Calculated properties

When KAc(SO₄)₂ [#2] is calculated with r²SCAN, the electron effective mass me* at 15° to [11−1] is 0.49 m_0, the electron effective mass me* at 22° to [1−10] is 0.52 m_0 and the electron effective mass me* at 8° to [101] is 0.57 m_0.